transition-state theory on ωB97M-V//r2SCAN+rVV10 predicts that the reaction Mo(cht)(CO)3 → Mo(cht)(CO)2* + CO (Mo(cht)(CO)3 = tricarbonyl(cycloheptatriene)molybdenum) on amorphous HfO2 with 6.7 OH per nm² (1.19 nm² cell, gas at 10 Pa) (remark: not checked against measurements; one patch of a glass that a learned potential made) has an Arrhenius activation energy for product desorption into the gas phase at 250 °C of 0.16 eV and a 250 °C desorption rate constant of the gaseous product, as log10(k/s⁻¹) of 12.3.